RuCo3 [C2/m], fixed FeCo3 cell by DFT-PBE -> mean distance to the closest neighbouring atom 2.470 angstrom, average Ru-site bond length (12 nearest neighbors) 2.513 angstrom
CsCl-type rubidium chloride by DFT-PBE -> static ε_r 9 [observed: RbCl (Fm-3m): static permittivity 4.9 (single crystal, 293 K, at 1 kHz)]